Relaxed structures from a DFT study of interstitial Al at the Si core of the Lomer edge dislocation in SiC (F-43m)

They can include metastable forms and reference structures, such as a clean host or a free molecule. Learned potentials proposed many of the starting structures, and made any amorphous part.

The defect in the dipole's cell (AlC280Si280, charge +3), relaxed in r2SCAN:
561
Lattice="15.3561 -15.482 -1.5404 15.3562 15.482 1.5401 0 0 12.3218" pbc="T T T"
Si 15.298 -13.821 0.001
C 13.908 -12.65 0
C 16.957 -12.722 0
Si 15.741 -9.394 0.001
Si 18.818 -9.434 0.004
Si 12.733 -9.318 0.001
Si 9.727 -9.208 0.001
C 20.43 -8.356 0
C 14.272 -8.261 0.001
C 17.309 -8.302 0.002
C 8.187 -8.19 0.001
C 11.267 -8.203 0.001
Si 6.648 -5.163 0.002
Si 9.726 -5.165 0.002
Si 12.74 -5.078 0.002
Si 15.744 -4.997 0.003
Si 18.83 -4.951 0.002
Si 21.971 -4.879 0.001
Si 25.119 -4.88 0.001
C 8.188 -4.167 0.001
C 11.197 -4.057 0.003
C 5.182 -4.05 0
C 14.173 -3.915 0.004
C 17.224 -3.866 0.002
C 20.346 -3.794 0.001
C 26.743 -3.795 0.001
C 23.545 -3.696 0.001
Si 7.032 -1.021 0.009
Si 9.347 -1.038 0.011
Si 4.139 -0.687 0.011
Si 12.258 -0.711 0.018
Si 1.099 -0.589 0.003
Si 15.287 -0.597 0.005
Si 18.376 -0.522 0.001
Si 28.717 -0.519 0.001
Si 21.56 -0.366 0
Si 25.531 -0.365 0
C 15.057 -14.907 1.54
Si 14.065 -11.563 1.54
Si 17.111 -11.628 1.54
C 18.753 -10.558 1.54
C 15.658 -10.486 1.54
C 12.673 -10.371 1.54
Si 8.186 -7.184 1.541
Si 11.27 -7.187 1.541
Si 14.287 -7.197 1.541
Si 17.326 -7.192 1.541
Si 20.437 -7.202 1.54
Si 23.544 -7.207 1.54
C 6.642 -6.169 1.541
C 9.732 -6.17 1.541
C 12.776 -6.116 1.541
C 15.789 -6.084 1.541
C 18.871 -6.078 1.541
C 21.991 -6.041 1.54
Si 8.187 -3.17 1.542
Si 5.247 -3.012 1.542
Si 11.13 -3.021 1.544
Si 14.062 -2.836 1.545
Si 17.114 -2.766 1.542
Si 20.268 -2.669 1.541
Si 26.824 -2.669 1.541
Si 23.546 -2.538 1.54
C 6.772 -2.035 1.537
C 9.608 -2.043 1.54
C 3.92 -1.76 1.543
C 12.461 -1.772 1.548
C 15.478 -1.678 1.542
C 18.57 -1.616 1.541
C 28.52 -1.615 1.54
C 21.778 -1.483 1.54
C 25.312 -1.483 1.54
Si 3.025 1.599 1.544
Si 13.351 1.595 1.545
Si 16.435 1.659 1.541
Si 19.448 1.757 1.541
Si 27.64 1.758 1.54
Si 22.257 2.085 1.54
Si 24.831 2.085 1.54
C 8.185 2.399 1.53
C 4.766 2.66 1.541
C 11.606 2.654 1.54
C 14.773 2.757 1.54
C 17.823 2.831 1.54
C 20.704 3.05 1.54
C 26.384 3.05 1.54
C 23.544 3.323 1.54
Si 9.749 5.945 1.542
Si 6.617 5.951 1.544
Si 12.909 6.045 1.543
Si 15.99 6.089 1.542
Si 18.997 6.165 1.541
Si 22.003 6.275 1.541
C 8.186 7.103 1.539
C 11.296 7.12 1.538
C 14.42 7.178 1.541
C 17.458 7.222 1.541
C 20.463 7.28 1.541
Si 18.994 10.411 1.541
Si 12.903 10.53 1.541
Si 15.991 10.489 1.541
C 14.509 11.617 1.541
C 17.563 11.574 1.542
Si 6.211 1.444 1.552
Si 10.159 1.444 1.553
Si 15.298 -13.821 3.08
C 13.908 -12.65 3.081
C 16.957 -12.722 3.08
Si 15.74 -9.394 3.079
Si 18.818 -9.434 3.077
Si 12.733 -9.318 3.08
Si 9.727 -9.208 3.08
C 20.43 -8.356 3.08
C 14.272 -8.261 3.08
C 17.309 -8.302 3.079
C 8.187 -8.19 3.08
C 11.267 -8.203 3.08
Si 6.648 -5.158 3.08
Si 9.725 -5.161 3.08
Si 12.738 -5.075 3.08
Si 15.741 -4.995 3.08
Si 18.828 -4.95 3.079
Si 21.97 -4.879 3.079
Si 25.119 -4.88 3.08
C 8.187 -4.165 3.08
C 11.197 -4.056 3.08
C 5.18 -4.049 3.081
C 14.172 -3.914 3.08
C 17.223 -3.865 3.08
C 20.345 -3.794 3.08
C 26.744 -3.795 3.08
C 23.545 -3.696 3.08
Si 7.036 -1.029 3.081
Si 9.338 -1.034 3.081
Si 4.158 -0.678 3.081
Si 12.217 -0.683 3.081
Si 1.107 -0.587 3.081
Si 15.271 -0.591 3.081
Si 18.37 -0.52 3.08
Si 28.72 -0.518 3.08
Si 21.558 -0.366 3.08
Si 25.532 -0.365 3.08
C 5.889 0.38 3.081
C 10.484 0.377 3.081
C 2.787 0.515 3.081
C 13.588 0.51 3.081
C 16.675 0.573 3.081
C 19.768 0.672 3.081
C 27.32 0.672 3.08
C 22.727 1.069 3.08
C 24.361 1.069 3.08
Si 8.187 3.583 3.081
Si 4.894 3.77 3.081
Si 11.478 3.768 3.081
Si 14.619 3.853 3.081
Si 17.666 3.919 3.081
Si 20.613 4.101 3.081
Si 26.475 4.1 3.081
Si 23.543 4.287 3.081
C 6.594 4.777 3.081
C 9.778 4.774 3.081
C 12.976 4.921 3.081
C 16.072 4.995 3.081
C 19.057 5.111 3.081
C 22.014 5.272 3.081
C 25.072 5.272 3.081
Si 11.292 8.276 3.081
Si 14.406 8.29 3.081
Si 17.445 8.289 3.081
Si 20.46 8.297 3.081
C 9.741 9.44 3.081
C 12.86 9.4 3.081
C 15.942 9.399 3.081
C 18.956 9.37 3.08
Si 14.621 12.719 3.081
Si 17.675 12.655 3.083
C 16.256 13.808 3.081
C 15.052 -14.907 4.621
Si 14.062 -11.563 4.62
Si 17.103 -11.627 4.618
C 18.744 -10.55 4.618
C 15.654 -10.484 4.62
C 12.671 -10.37 4.621
Si 8.186 -7.183 4.62
Si 11.27 -7.187 4.62
Si 14.286 -7.196 4.62
Si 17.324 -7.191 4.618
Si 20.432 -7.196 4.616
Si 23.542 -7.201 4.617
C 6.642 -6.169 4.62
C 9.732 -6.17 4.62
C 12.775 -6.116 4.62
C 15.789 -6.084 4.619
C 18.868 -6.076 4.618
C 21.989 -6.038 4.619
Si 8.186 -3.17 4.619
Si 5.247 -3.012 4.62
Si 11.13 -3.021 4.617
Si 14.062 -2.836 4.616
Si 17.114 -2.767 4.619
Si 20.267 -2.669 4.62
Si 26.823 -2.669 4.62
Si 23.546 -2.538 4.62
C 6.772 -2.035 4.624
C 9.608 -2.043 4.621
C 3.92 -1.76 4.619
C 12.461 -1.772 4.613
C 15.478 -1.679 4.619
C 18.57 -1.616 4.62
C 28.52 -1.615 4.62
C 21.778 -1.483 4.62
C 25.312 -1.483 4.62
Si 6.21 1.444 4.61
Si 10.159 1.444 4.608
Si 3.025 1.599 4.618
Si 13.351 1.595 4.616
Si 16.435 1.659 4.62
Si 19.448 1.757 4.621
Si 27.64 1.757 4.62
Si 22.257 2.085 4.621
Si 24.831 2.085 4.621
C 8.185 2.399 4.631
C 4.766 2.66 4.621
C 11.606 2.654 4.621
C 14.773 2.757 4.621
C 17.823 2.831 4.621
C 20.704 3.05 4.621
C 26.383 3.05 4.621
C 23.544 3.323 4.621
Si 9.749 5.945 4.62
Si 6.617 5.951 4.617
Si 12.909 6.045 4.618
Si 15.99 6.089 4.62
Si 18.998 6.165 4.62
Si 22.003 6.275 4.621
C 8.186 7.103 4.622
C 11.296 7.12 4.623
C 14.42 7.178 4.62
C 17.459 7.222 4.62
C 20.463 7.28 4.621
Si 18.995 10.413 4.621
Si 12.903 10.531 4.62
Si 15.992 10.491 4.621
C 14.51 11.617 4.621
C 17.562 11.574 4.621
Si 12.258 -0.711 6.143
C 10.532 0.347 6.136
Si 8.165 3.585 6.147
Si 4.875 3.781 6.147
Si 11.488 3.776 6.143
Si 15.286 -13.822 6.16
C 16.936 -12.719 6.161
C 13.901 -12.649 6.161
Si 15.737 -9.393 6.16
Si 18.812 -9.429 6.157
Si 12.731 -9.318 6.16
Si 9.726 -9.207 6.161
C 14.27 -8.26 6.16
C 17.305 -8.3 6.16
C 20.42 -8.344 6.156
C 8.186 -8.19 6.16
C 11.266 -8.203 6.16
Si 6.648 -5.163 6.16
Si 9.726 -5.165 6.159
Si 12.74 -5.078 6.159
Si 15.743 -4.998 6.158
Si 18.829 -4.951 6.159
Si 21.97 -4.878 6.16
Si 25.118 -4.879 6.16
C 8.188 -4.167 6.16
C 11.197 -4.057 6.158
C 5.181 -4.05 6.161
C 14.173 -3.915 6.157
C 17.224 -3.866 6.159
C 20.346 -3.794 6.16
C 26.743 -3.795 6.161
C 23.545 -3.696 6.161
Si 7.032 -1.021 6.153
Si 9.347 -1.038 6.15
Si 4.139 -0.687 6.15
Si 1.099 -0.589 6.158
Si 15.287 -0.598 6.157
Si 18.376 -0.522 6.16
Si 28.717 -0.519 6.16
Si 21.56 -0.367 6.161
Si 25.531 -0.366 6.161
C 5.864 0.375 6.151
C 2.777 0.514 6.16
C 13.606 0.504 6.158
C 16.683 0.572 6.161
C 19.772 0.671 6.161
C 27.318 0.672 6.161
C 22.728 1.069 6.161
C 24.361 1.069 6.161
Si 14.625 3.855 6.156
Si 17.668 3.919 6.16
Si 20.613 4.101 6.161
Si 26.473 4.101 6.161
Si 23.543 4.287 6.161
C 6.585 4.78 6.167
C 9.773 4.762 6.175
C 12.979 4.925 6.159
C 16.075 4.996 6.161
C 19.059 5.112 6.161
C 22.015 5.273 6.161
C 25.071 5.273 6.161
Si 11.293 8.28 6.159
Si 14.405 8.29 6.16
Si 17.445 8.289 6.16
Si 20.46 8.297 6.16
C 9.741 9.442 6.16
C 12.86 9.402 6.161
C 15.942 9.399 6.161
C 18.956 9.37 6.161
Si 14.621 12.718 6.16
Si 17.675 12.655 6.159
C 16.256 13.808 6.16
Si 10.44 1.363 7.647
Si 6.055 1.454 7.648
C 15.049 -14.907 7.701
Si 14.059 -11.562 7.701
Si 17.094 -11.625 7.701
C 15.649 -10.482 7.701
C 18.734 -10.545 7.701
C 12.669 -10.369 7.701
Si 8.186 -7.185 7.701
Si 11.271 -7.189 7.701
Si 14.286 -7.197 7.701
Si 17.324 -7.191 7.701
Si 20.431 -7.194 7.701
Si 23.541 -7.199 7.701
C 6.642 -6.17 7.701
C 9.733 -6.171 7.701
C 12.776 -6.116 7.7
C 15.789 -6.084 7.7
C 18.867 -6.076 7.701
C 21.988 -6.037 7.701
Si 8.188 -3.186 7.699
Si 5.242 -3.023 7.699
Si 11.141 -3.038 7.697
Si 14.078 -2.85 7.697
Si 17.121 -2.771 7.7
Si 20.27 -2.671 7.701
Si 26.822 -2.669 7.701
Si 23.546 -2.538 7.701
C 6.779 -2.034 7.697
C 9.609 -2.047 7.693
C 3.921 -1.763 7.697
C 12.469 -1.782 7.692
C 15.485 -1.683 7.699
C 18.574 -1.617 7.701
C 28.518 -1.616 7.701
C 21.78 -1.483 7.701
C 25.311 -1.483 7.701
Si 2.986 1.598 7.695
Si 13.414 1.58 7.693
Si 16.453 1.656 7.699
Si 19.454 1.756 7.701
Si 27.636 1.757 7.701
Si 22.258 2.085 7.701
Si 24.831 2.085 7.701
C 4.699 2.682 7.699
C 11.677 2.675 7.699
C 14.798 2.761 7.702
C 17.831 2.832 7.701
C 20.706 3.051 7.701
C 26.381 3.051 7.701
C 23.544 3.324 7.701
Si 6.601 5.98 7.688
Si 9.749 5.962 7.694
Si 12.908 6.048 7.698
Si 15.99 6.09 7.7
Si 18.998 6.165 7.701
Si 22.003 6.275 7.701
C 8.182 7.111 7.7
C 11.296 7.124 7.701
C 14.419 7.178 7.701
C 17.458 7.222 7.701
C 20.463 7.28 7.701
Si 18.994 10.411 7.701
Si 12.903 10.531 7.701
Si 15.991 10.489 7.7
C 14.509 11.617 7.701
C 17.563 11.574 7.7
C 8.037 2.439 7.752
Si 15.286 -13.822 9.243
C 16.936 -12.719 9.241
C 13.901 -12.649 9.241
Si 15.737 -9.393 9.242
Si 18.812 -9.429 9.245
Si 12.732 -9.318 9.242
Si 9.726 -9.208 9.242
C 14.27 -8.26 9.242
C 17.305 -8.299 9.242
C 20.42 -8.344 9.246
C 8.187 -8.19 9.242
C 11.266 -8.203 9.242
Si 6.647 -5.166 9.242
Si 9.727 -5.169 9.242
Si 12.743 -5.081 9.242
Si 15.746 -4.999 9.242
Si 18.83 -4.951 9.242
Si 21.97 -4.879 9.242
Si 25.118 -4.879 9.242
C 8.189 -4.169 9.242
C 5.181 -4.051 9.242
C 11.199 -4.058 9.242
C 14.175 -3.916 9.242
C 17.225 -3.867 9.242
C 20.346 -3.795 9.242
C 26.743 -3.795 9.242
C 23.545 -3.696 9.242
Si 6.958 -1.086 9.242
Si 9.423 -1.114 9.241
Si 12.329 -0.759 9.241
Si 4.09 -0.719 9.242
Si 1.087 -0.596 9.242
Si 15.307 -0.609 9.241
Si 18.382 -0.524 9.241
Si 28.713 -0.521 9.241
Si 21.562 -0.367 9.241
Si 25.53 -0.366 9.241
C 5.921 0.424 9.242
C 10.5 0.378 9.241
C 2.777 0.52 9.242
C 13.614 0.505 9.241
C 16.69 0.572 9.241
C 19.775 0.671 9.241
C 27.316 0.672 9.241
C 22.728 1.069 9.241
C 24.361 1.069 9.241
Al 8.222 1.153 9.242
Si 8.112 3.74 9.242
Si 4.855 3.788 9.242
Si 11.49 3.778 9.242
Si 14.629 3.855 9.241
Si 17.67 3.92 9.241
Si 20.614 4.101 9.241
Si 26.472 4.101 9.241
Si 23.543 4.287 9.241
C 6.547 4.834 9.241
C 9.765 4.784 9.242
C 12.976 4.927 9.242
C 16.075 4.998 9.241
C 19.059 5.113 9.241
C 22.015 5.273 9.241
C 25.071 5.273 9.241
Si 11.292 8.281 9.242
Si 14.405 8.29 9.241
Si 17.444 8.288 9.241
Si 20.459 8.295 9.241
C 9.74 9.443 9.242
C 12.86 9.402 9.241
C 15.942 9.399 9.241
C 18.956 9.369 9.241
Si 17.667 12.647 9.239
Si 14.618 12.716 9.241
C 16.255 13.807 9.24
C 8.034 2.438 10.732
C 15.052 -14.907 10.782
Si 14.062 -11.563 10.782
Si 17.103 -11.626 10.785
C 18.744 -10.55 10.784
C 15.654 -10.484 10.782
C 12.671 -10.37 10.782
Si 8.187 -7.185 10.782
Si 11.271 -7.189 10.783
Si 14.287 -7.197 10.783
Si 17.325 -7.191 10.784
Si 20.432 -7.196 10.787
Si 23.542 -7.201 10.785
C 6.642 -6.17 10.782
C 9.733 -6.171 10.783
C 12.776 -6.116 10.783
C 15.789 -6.084 10.783
C 18.868 -6.076 10.784
C 21.989 -6.038 10.783
Si 8.188 -3.186 10.784
Si 5.242 -3.023 10.784
Si 11.141 -3.037 10.786
Si 14.078 -2.85 10.786
Si 17.121 -2.771 10.784
Si 20.27 -2.671 10.783
Si 26.822 -2.669 10.782
Si 23.546 -2.538 10.782
C 6.78 -2.034 10.786
C 9.609 -2.047 10.79
C 3.921 -1.763 10.786
C 12.469 -1.782 10.791
C 15.485 -1.683 10.784
C 18.574 -1.617 10.782
C 28.518 -1.616 10.782
C 21.78 -1.483 10.782
C 25.311 -1.483 10.782
Si 10.44 1.363 10.835
Si 6.054 1.455 10.836
Si 2.986 1.598 10.788
Si 13.414 1.579 10.79
Si 16.453 1.656 10.783
Si 19.454 1.756 10.782
Si 27.636 1.757 10.782
Si 22.258 2.085 10.782
Si 24.831 2.086 10.782
C 4.699 2.682 10.784
C 11.677 2.675 10.784
C 14.798 2.761 10.782
C 17.831 2.832 10.782
C 20.706 3.051 10.782
C 26.381 3.051 10.782
C 23.544 3.324 10.782
Si 6.601 5.98 10.795
Si 9.749 5.962 10.789
Si 12.908 6.048 10.785
Si 15.99 6.089 10.783
Si 18.998 6.165 10.782
Si 22.003 6.275 10.782
C 8.182 7.111 10.783
C 11.296 7.124 10.782
C 14.419 7.178 10.782
C 17.458 7.222 10.782
C 20.463 7.28 10.782
Si 18.992 10.408 10.782
Si 12.902 10.53 10.782
Si 15.99 10.488 10.782
C 14.509 11.617 10.782
C 17.562 11.573 10.782
C 10.533 0.347 12.347
C 5.864 0.375 12.332
C 2.777 0.514 12.323
C 13.606 0.504 12.325
C 16.683 0.572 12.322
C 19.772 0.672 12.322
C 27.318 0.672 12.322
C 22.728 1.069 12.322
C 24.361 1.069 12.322
Si 8.165 3.585 12.336
Si 4.875 3.781 12.336
Si 11.488 3.777 12.34
Si 14.625 3.855 12.327
Si 17.668 3.919 12.323
Si 20.613 4.101 12.322
Si 26.473 4.101 12.322
Si 23.543 4.287 12.322
C 6.585 4.78 12.316
C 9.773 4.762 12.308
C 12.979 4.925 12.324
C 16.074 4.996 12.322
C 19.059 5.112 12.322
C 22.015 5.273 12.322
C 25.072 5.273 12.322
Si 11.293 8.28 12.324
Si 14.405 8.29 12.323
Si 17.444 8.288 12.323
Si 20.459 8.295 12.323
C 9.741 9.442 12.323
C 12.86 9.402 12.322
C 15.942 9.399 12.322
C 18.956 9.369 12.322
Si 17.667 12.647 12.324
Si 14.618 12.716 12.323
C 16.255 13.807 12.323
